Calculated properties

When an inhibitor layer of isopropanol (bound by iPrOH + OH* → C3H7O* + H2O) on methylated amorphous SiO2 (a model of SiOCH), with 2.8 Si-CH3 and 1.4 OH per nm² (1.45 nm² cell) is calculated with rev-vdW-DF2//r²SCAN+rVV10 (remark: r2SCAN+rVV10 missed its lab check on layers' densities and losses; another form might fill its gaps; one patch of a glass that a learned potential made; the slab may have a lower form; this layer may not form), the ΔE_rxn per added molecule, 0 → 0.7 nm⁻² is -0.27 eV and the ΔE_rxn per added molecule, 0.7 → 1.4 nm⁻² is 0.96 eV. We ran optB88-vdW on rev-vdW-DF2 geometries on an ordered monolayer of the sulfonic acid C18H38O3S (R-SO3H → RSO3* + ½ H2, R = octadecyl) on (111) face of bare copper (remark: not checked against measurements; a small difference, which magnifies errors) and found that its energy change per molecule added on taking the packing density from 3.64 to 4.55 per nm² (negative if energy is released) is -3.7 eV and its energy change per molecule added on taking the packing density from 4.55 to 5.21 per nm² (negative if energy is released) is -2.7 eV. When an inhibitor layer of methanethiol (bound by MeSH → CH3S* + ½ H2) on bare (100) face of TiN (1.78 nm² cell) is calculated with r²SCAN+rVV10 (remark: this method missed its lab check on layers' densities and losses; its electronic state is in doubt), the ΔE_rxn per added molecule, 0 → 0.6 nm⁻² is -1.33 eV, the ΔE_rxn per added molecule, 0.6 → 1.1 nm⁻² is -1.33 eV, the ΔE_rxn per added molecule, 1.1 → 2.2 nm⁻² is -1.28 eV, the ΔE_rxn per added molecule, 2.2 → 2.8 nm⁻² is -1.31 eV, the ΔE_rxn per added molecule, 2.8 → 3.4 nm⁻² is -1.32 eV and the ΔE_rxn per added molecule, 3.4 → 3.9 nm⁻² is -1.27 eV. When an ordered monolayer of the phosphonic acid C8H19O3P (R-PO(OH)2 → RPO3H* + H*, R = octyl, H* on a surface anion) on bare α-Al2O3(0001) is calculated with rev-vdW-DF2 (remark: not checked against measurements; a small difference, which magnifies errors; at one density or more, protons moved, so the layer isn't quite the equation's product; at one density or more, includes a rearrangement of the surface), the energy change per molecule added on taking the packing density from 2.56 to 3.41 per nm² (negative if energy is released) is -2.0 eV and the energy change per molecule added on taking the packing density from 3.41 to 5.11 per nm² (negative if energy is released) is -3.6 eV. When an inhibitor layer of 1,2,4-triazole (bound by triazole → C2H3N3*) on bare tungsten(110) (1.48 nm² cell) is calculated with RPBE//r²SCAN+rVV10 (remark: r2SCAN+rVV10 missed its lab check on layers' densities and losses; sensitive to the site), the ΔE_rxn per added molecule, 0 → 0.7 nm⁻² is -3.46 eV, the ΔE_rxn per added molecule, 0.7 → 1.3 nm⁻² is -3.07 eV, the ΔE_rxn per added molecule, 1.3 → 2 nm⁻² is -2.83 eV, the ΔE_rxn per added molecule, 2 → 2.7 nm⁻² is -2.26 eV and the ΔE_rxn per added molecule, 2.7 → 3.4 nm⁻² is -1.06 eV. We ran optB88-vdW//r²SCAN+rVV10 on an inhibitor layer of 2,2,6,6-tetramethyl-3,5-heptanedione (enol) (bound by Hthd → C11H19O2* + ½ H2) on bare ruthenium(0001) (1.57 nm² cell) (remark: r2SCAN+rVV10 missed its lab check on layers' densities and losses) and found that its ΔE_rxn per added molecule, 0 → 0.6 nm⁻² is -1.91 eV, its ΔE_rxn per added molecule, 0.6 → 1.3 nm⁻² is -1.75 eV, its ΔE_rxn per added molecule, 1.3 → 1.9 nm⁻² is -0.38 eV and its ΔE_rxn per added molecule, 1.9 → 2.5 nm⁻² is 1.40 eV.